Ga7Ti8SbF48 in P-1, #2 / r²SCAN+U (remark: the magnetic order is undecided) / maximum magnetic moment on an individual atom 0.73 Bohr magnetons / magnetization 0.11 T / lowest energy among non-FM spin configurations, referenced to FM 0.0 meV per magnetic atom
IrNb15N20 in Cm, #8 / DFT-r2SCAN / mass density 7.66 g cm⁻³ / E_compound − E_competing phases 101 meV/atom / cohesive energy Ec 6.62 eV/atom / Fermi-level density of states 0.23 per eV per atom
Sr2Rh2Zn(011) in Immm, #71 / DFT-r2SCAN / surface energy γ 0.9 J m-2
Y3Si6N11 in P4bm, #100 / DFT-HSE06 / volume per atom 12 Å³ per atom
Cu3SiO4(001) in Cccm, #66 / r²SCAN+U+rVV10 / surface energy γ 1.2 J m-2
Mg2Pt5Si3 in Cmc21, #36 / r²SCAN+rVV10 / degree of elongation of the equilibrium particle shape 1.07 / Wulff shape flatness 1.01 / fractional area of the dominant set of symmetry-equivalent faces on the Wulff polyhedron 26 % / mean surface energy of the equilibrium morphology 1.497 J m-2 / formation energy of a 5-nanometer particle -0.572 eV/atom / sphericity (Wulff construction) 0.96
ZrTaBe4 in P6/mmm, #191 / DFT-r2SCAN / compression modulus 144 GPa
MnP-type rhodium monoarsenide(101) / DFT-PBEsol / surface energy γ 1.0 J m-2
NaSrYWO6(100) in F-43m, #216 / DFT-r2SCAN / surface energy γ 1.0 J m-2
GdB in R-3m, #166 / r²SCAN+rVV10 / mass density 8.07 g cm⁻³ / E_compound − E_competing phases 38 meV/atom / cohesive energy Ec 5.70 eV/atom / Fermi-level density of states 0.32 per eV per atom
rock-salt ZrC in Fm-3m / r²SCAN+rVV10 / mass density 6.59 g cm⁻³ / cohesive energy Ec 7.88 eV/atom / Fermi-level density of states 0.129 per eV per atom [experiment: density 6.73 g/cm³ (cubic, 293 K), cohesive energy 7.92 eV per atom (cubic, atomization energy from thermochemical data at 298 K)]
Pb7Ni8GaI8O48 in P1 / DFT-HSE06 (remark: the magnetic order is undecided) / maximum magnetic moment on an individual atom 1.71 Bohr magnetons / magnetization 0.09 T / lowest energy among non-FM spin configurations, referenced to FM 0.0 meV per magnetic atom
MgPtZn(021) in Cmcm, #63 / DFT-r2SCAN / work function Φ 3.9 eV
TmCrO4 in I41/amd, #141 / DFT-HSE06 / ΔHf -2.6 eV/atom
ordered Mg0.2Zn0.8Se in P3m1, #156 / DFT-r2SCAN / calculated bandgap 2.0 eV
NaMg4(AsO4)3(103) in I-42d, #122 / r²SCAN+rVV10 / surface energy γ 1.3 J m-2
ZrPt in Pm-3m, (110) surface / DFT-r2SCAN / surface energy γ 1.3 J m-2
Sc5CuIn3(21-32) in P63/mcm, #193 / r²SCAN+rVV10 / surface energy γ 1.5 J m-2
Lu2TlC in P63/mmc, #194 / DFT-r2SCAN / shear modulus of elasticity 51 GPa / elastic modulus (E) 127 GPa
MnPd7Ge2(103) in I4/mmm, #139 / DFT-r2SCAN / work function Φ 4.6 eV
spinel CdV2O4 / DFT-r2SCAN / mass density 5.64 g cm⁻³ / E_compound − E_competing phases 33 meV/atom / cohesive energy Ec 5.37 eV/atom [experiment: density 5500 kg/m³, or 5.5 g/cm³]
Nb10Ge7(11-20) in P-31m, #162 / DFT-r2SCAN / work function Φ 4.6 eV
Y4CoCu3 in Pmm2, #25 / DFT-r2SCAN / volume per atom 21 Å³ per atom
SrHgSb in C2/m, #12 / r²SCAN+rVV10 / compression modulus 45 GPa